## intermetallic Co4Pd6Pt4Be [I4/mmm], double counting: fixed, bands: r2scan, kelvin: 600
r2SCAN+DMFT at 600 K with a fixed double counting, paramagnetic results
paramagnet's largest lasting local moment along one axis by DMFT: 0.90 μB
largest instantaneous local moment along one axis by DMFT: 1.65 μB

## copper tin oxide Cu2SnO4 [I41/amd], double counting: following, bands: r2scan, kelvin: 600
r2SCAN+DMFT at 600 K, paramagnetic results
paramagnet's largest lasting local moment along one axis by DMFT: 0.86 μB
largest instantaneous local moment along one axis by DMFT: 0.94 μB

## B2 O6 Si1 V1 [R-3], double counting: following, bands: pbesol, kelvin: 600
PBEsol+DMFT at 600 K, paramagnetic results
paramagnet's largest lasting local moment along one axis by DMFT: 2.97 μB
largest instantaneous local moment along one axis by DMFT: 3.03 μB

## copper beryllium oxide CuBe2O3 [P42/mmc], double counting: following, bands: pbesol, kelvin: 600
PBEsol+DMFT at 600 K, paramagnetic results
paramagnet's largest lasting local moment along one axis by DMFT: 0.85 μB
largest instantaneous local moment along one axis by DMFT: 0.94 μB

## niobium iron antimonide Nb4Fe5Sb4 [P-43m], double counting: fixed, bands: r2scan, kelvin: 600
r2SCAN+DMFT at 600 K with a fixed double counting, paramagnetic results
paramagnet's largest lasting local moment along one axis by DMFT: 1.81 μB
largest instantaneous local moment along one axis by DMFT: 2.16 μB

## O7 Si2 V2 [P-1], double counting: following, bands: r2scan, kelvin: 600
r2SCAN+DMFT at 600 K, paramagnetic results
paramagnet's largest lasting local moment along one axis by DMFT: 1.98 μB
largest instantaneous local moment along one axis by DMFT: 2.14 μB

## calcite-type VBO3, double counting: following, bands: r2scan, kelvin: 600
r2SCAN+DMFT at 600 K, paramagnetic results
paramagnet's largest lasting local moment along one axis by DMFT: 1.98 μB
largest instantaneous local moment along one axis by DMFT: 2.15 μB

## α-Cu2As2O7, double counting: following, bands: r2scan, kelvin: 600
r2SCAN+DMFT at 600 K, paramagnetic results
paramagnet's largest lasting local moment along one axis by DMFT: 0.90 μB
largest instantaneous local moment along one axis by DMFT: 0.95 μB

## NiAs-type VTe [P63/mmc], double counting: following, kelvin: 600
r2SCAN+DMFT at 600 K, paramagnetic results
paramagnet's largest lasting local moment along one axis by DMFT: 2.90 μB